Computed values

Formula; Symmetry; System; Theory; Remark; Result
Ti₂CoAl₅; P4/mmm; -; PBEsol+DMFT; -; "highest long-lived on-site d-electron moment in the paramagnetic (PM) phase 0.487 μ_B; largest instantaneous d-shell magnetic moment 1.648 μ_B; QP mass enhancement 1.446"
AgCuCl₆; P312; -; LDA; -; DOS near E_F (about ±0.2 eV) 1.089 states/eV per atom
LaNi2O4; I41/a; -; r2SCAN; -; formation energy -2.0 eV atom⁻¹
CsGeSbI₆; P3̄1m; -; PBEsol; -; atomic volume 45 Å^3/atom
MgCdB4; Fmmm; -; r2SCAN; -; "reflectivity R(λ = 589 nm) 64.63 %; refractive index at 589 nm 1.207; extinction coefficient κ (λ = 589 nm) 2.963; refractive index at 193 nm 2.623; extinction coefficient κ (λ = 193 nm) 1.028"
NiCo6Ag; P4/mmm; -; optPBE-vdW; -; magnetic moment per atom 1.3 μB/atom
Co₄Al₃Si; R3; -; PBEsol; -; "DOS near E_F (about ±0.2 eV) 0.832 states/eV per atom; Voigt–Reuss–Hill shear modulus 95.36 GPa; Young's modulus (Voigt–Reuss–Hill average) 245.5 GPa; elastic constant C11 315.8 GPa; elastic constant C12 127.3 GPa; elastic constant C13 126.5 GPa"
FeRh₂In₃; P4/mmm; -; r2SCAN; not the ground state; formation energy -0.2 eV atom⁻¹
C₆H₄BrNO; P2₁; -; DD-RSH-CAM; -; calculated minimum direct energy gap 4.132 eV
Ni3Sn2Sb; Cmcm; -; PET-OMat-S (machine-learned potential); without LO-TO splitting; maximum zone-center phonon frequency (no LO-TO splitting) 267 cm⁻¹
Fe₇Ni₂; P3̄m1; (0001) plane strained biaxially by +1.2%; HSE06; -; calculated bandgap energy 0.0 eV
AgCrTe2; R-3m; -; PBEsol; -; "elastic constant C12 25.74 GPa; elastic constant C13 41.96 GPa; elastic constant C33 179.3 GPa; elastic constant C44 2.73 GPa; largest atomic spin magnetic moment 3.012 μ_B; ν_H 0.398"
Fe₂Pd₉Cu; P4/mmm; -; EAM (force field); -; "Voigt–Reuss–Hill shear modulus 55.73 GPa; Young's modulus (Voigt–Reuss–Hill average) 152.3 GPa; elastic constant C11 233.3 GPa; elastic constant C12 169.5 GPa; elastic constant C13 169.2 GPa; elastic constant C33 232.5 GPa"
LaYScAlO₆; R3; -; PBEsol; -; "lowest optical-branch frequency at the BZ center (negative for an imaginary mode) 114.2 cm⁻¹; one-third of the trace of the high-frequency dielectric tensor 4.715; long-wavelength refractive index n_∞ averaged over polarisation directions 2.171; extraordinary minus ordinary refractive index -0.098"
Cs2HfO3; P21/c; -; MACE-MPA-0 (machine-learned potential); -; formation energy -2.6 eV atom⁻¹
C8H8N18O8; P-1; +2% biaxial strain in the (001) plane, other dimensions held; rVV10; doubtful; CBM effective mass 8.75 m_e
Pd₂Ni₂GeTa; P4mm; -; BEEF-vdW; -; DOS near E_F (about ±0.2 eV) 0.460 states/eV per atom
CrMnCu₆; P4/mmm; -; TPSS; "not the ground state; doubtful: it includes the strain energy of another functional's geometry"; formation energy 0.2 eV atom⁻¹
SnZnGe₂O₆; R3; -; HSE06; -; calculated bandgap energy 3.7 eV
Mg₂Hg₂SSe₃; R3m; +1.5% axial strain in the [11̄00] direction; HSE06; -; atomic volume 27 Å^3/atom
CoCuO₄; I4₁md; -; LDA; -; "DOS near E_F (about ±0.4 eV) 0.769 states/eV per atom; spin polarization P close to the Fermi level -13.20 %; largest atomic spin magnetic moment 0.893 μ_B"
InB4Sb5; Imm2; -; OFR2; doubtful: it includes the strain energy of another functional's geometry; formation energy 0.3 eV atom⁻¹
ordered CaS₀.₂₅Se₀.₇₅; R3̄m; -; HSE06; doubtful: it includes the strain energy of another functional's geometry; formation energy -2.2 eV atom⁻¹
RuFe₂Al₃; P4/mmm; -; r2SCAN; doubtful: it relaxed to a cell whose proportions differ from the given one's by over 8%; formation energy -0.4 eV atom⁻¹